InGaS2, sheet, on the lattice of InGaSe2; LDA; lowest Γ-point phonon frequency excluding acoustic modes (imaginary reported as negative) 53.38 cm-1
MgGeN2 (space group R3m), +1.5% biaxial strain in the (0001) plane; GGA-PBEsol; lowest Γ-point phonon frequency excluding acoustic modes (imaginary reported as negative) 155.2 cm-1